Calculated properties

Compound, Symmetry, Case, Theory, Remark, Result
gaseous Fe(CO)3(NCMe)⁻, -, "rearranged, anion of: (acetonitrile)tricarbonyliron", ωB97M-V//ωB97X-D3(BJ), -, ground-state spin multiplicity 2
a single Ag adatom on monolayer h-BN, -, -, r²SCAN+rVV10, -, distance to the nearest N atom (at its lowest site) 2.73 Å; height above the clean surface's outermost atom (at its lowest site) 2.72 Å; Bader charge (at its lowest site) 0.00 e; magnitude of its Hirshfeld spin moment (at its lowest site) 0.85 μB
Ti3SiC2 (titanium carbosilicide), P63/mmc, niobium interstitial (Nb_i), PBEsol on r²SCAN geometries, "not checked against measurements; a lower, disordered structure isn't counted; it pushes an atom of Ti off its site", solution energy (against bulk Nb) 2.54 eV
wurtzite-phase Al0.67Sc0.33N(0001) layer between two platinum (111) contacts held at the same potential, -, "8 cation planes thick, ordered alloy with zigzag chains of the rarer cation, fcc Pt strained to fit the film, abrupt single-domain model, with 1 N removed and 1 O added for each outermost cation at its top interface, polarized away from the top interface", LDA on r²SCAN+rVV10 geometries, the same calculation in HSE06 missed its lab check, electron barrier (interface that the polarization points away from) 1.47 eV; electron barrier (interface that the polarization points toward) 1.82 eV; hole barrier (interface that the polarization points away from) 1.38 eV; hole barrier (interface that the polarization points toward) 1.03 eV
amorphous oxide with a metal composition of In:Ga:Zn = 1:1:2, -, "Ga atom (neighbours O at 1.87, 1.89, 1.91 and 2.17 Å; H at 1.69 Å; nearest metal Zn at 2.93 Å; 1.69 Å from the defect) at an O vacancy with one H 2.4 Å away (charge -1; as H on metal; the missing O was bonded to 1 In, 1 Ga and 2 Zn; the metals nearest to the vacant site are Zn at 1.5 Å, Zn at 1.6 Å, In at 2.0 Å, Ga at 3.0 Å and Ga at 3.6 Å)", r²SCAN, "such values missed their lab check; a learned potential made the glass; it may ionize in a larger cell; metals trap two of the electrons, and in HSE06 such forms are almost never as stable as charge +1; includes a lasting rearrangement of the glass", quadrupole coupling C_Q of ⁷¹Ga 15.4 MHz; field-gradient asymmetry η 0.57
"amorphous Si2N2O surface with 1.7 NH2/nm², 3.4 OH/nm² and 3.4 NH/nm²", -, "etch step (*N)(*O)2Si(NH2) + HF(g) → (*O)2SiF(NH2) + *NH (HF breaking the Si-N back bond, with a neighbouring group of the surface as the proton's relay), reacting Si: initial d(Si-O) = 1.63, 1.64 Å, d(Si-N) = 1.71, 1.72 Å, 1.72 Å bond broken, 1.18 nm² supercell", RPBE//r²SCAN+rVV10, "r2SCAN+rVV10 missed its lab check on barriers; its edge-sharing tetrahedra may be unusually reactive; one patch of a glass that a learned potential made; one site of one small amorphous model; the saddle covers only part of the step; the surface is metastable, as it has a lower form", activation barrier (from the adsorbed state) 0.69 eV; transition-state energy (relative to the separated reactants) 0.09 eV; reverse barrier (from an intermediate) 0.27 eV
bixbyite diindium trioxide, -, "oxygen self-interstitial complexed with an oxygen self-interstitial (O_i–O_i), charge -2, C1 symmetry, local vibrational mode: the 3rd highest of 5", r²SCAN, "its lab check passed, but had no case like this", "harmonic wavenumber 685 cm-1; harmonic wavenumber (80-site cell, one k-point) 711 cm-1; harmonic wavenumber (¹⁸O in place of ¹⁶O at both of the defect's O) 680 cm-1; harmonic wavenumber (¹⁸O in place of ¹⁶O at an O 2.55 Å from the defect's O) 681 cm-1"
nitrided SiO2/Si(001), -, "Si atom (bonded to 1 F at 1.61 Å and 3 Si at 2.33 to 2.37 Å; bonded to the added F; 0.6 Å into the Si from the interface) at a Si dangling bond (backed by three Si, a model of the Pb1 centre) with added F (charge 0; at the interface) in a stack", r²SCAN ΔSCF on HSE06 geometries, atoms' shifts narrowly missed their lab check; one small model of the interface; the frozen core made Si's shifts 12% too large in test molecules, core-level Si 2p binding-energy shift (relative to the mean line inside the Si without the defect) 1.17 eV
bare β-Ga2O3(010), -, "reaction H2O → OH* + H* (dissociative adsorption), 1.37 nm² cell", rev-vdW-DF2//r²SCAN+rVV10, not checked against measurements, "adsorption energy before reaction (negative if bound) -1.53 eV; reaction energy (from the separated reactants to the product) -1.62 eV; reaction energy (from the separated reactants to the product, at the best site found) -2.35 eV"
gas-phase ion-pair formation e⁻ + GeMe3(O2CH) → GeMe2(O2CH)⁺ + CH3⁻ + e⁻, -, -, CCSD(T)//ωB97X-D3(BJ), not checked against measurements, thermochemical threshold energy at 0 K 9.53 eV
polar orthorhombic (Pca21) Hf0.5Zr0.5O2 with Y on 12.5% of the cation sites and Mo on 6.25% of the cation sites, -, "stress-free, one quasi-random Hf13Zr13Y4Mo2O64 cell, uniform polarization reversal with the polar and spacer layers swapping roles", LDA, the same calculation in r2SCAN+rVV10 missed its lab check; real films switch at far lower fields, intrinsic coercive field from the path's steepest slope (forward) 9.1 MV/cm; intrinsic coercive field from the path's steepest slope (backward) 7.3 MV/cm
InAlP2, P-4m2, platinum interstitial (Pt_i), DD-RSH-CAM, "a lower state may be missing; spin-orbit coupling matters here, and is left out; less sure for a partly filled d or f shell; this method missed its lab check", transition level above valence band (+1/0) 0.54 eV; transition level below conduction band (+1/0) 1.84 eV
second intermediate in the aqueous cleavage of the B-O bond of B(OH)F-OSi(OH)3 (a cluster model of borosilicate glass) by HF with HCl, -, "3 further explicit waters, etchant at 1 mol/L, its parts already together, associative path; at this point: adduct", ωB97M-V/SMD//B3LYP-D4, -, B-O Wiberg bond order (bond to the leaving group) 0.61; intrinsic atomic orbital charge on the central B 1.04 e; intrinsic atomic orbital charge on the leaving O -0.79 e
amorphous oxide with a metal composition of In:Ga:Zn = 4:1:1, -, "O atom (bonded to 3 In at 2.07 to 2.23 Å), melt-quench model no. 6, without defects", LAK on r²SCAN geometries, such values missed their lab check; a learned potential made the glass, quadrupole coupling C_Q of ¹⁷O 3.74 MHz
gas-phase ion-pair formation e⁻ + InF3(OMe2) → InF3⁻ + Me2O⁺ + e⁻, -, -, CCSD(T)//ωB97X-D3(BJ), not checked against measurements, thermochemical threshold energy at 0 K 8.72 eV
"H-covered Au(100) at a coverage of 3.0 H atoms/nm², starting from the clean surface", -, "removal of one surface atom as Au(g), 1.34 nm² slab cell", r²SCAN+rVV10, not checked against measurements; an upper bound, "removal energy (at the easiest site found, with any ligands taken from the surface) 4.49 eV"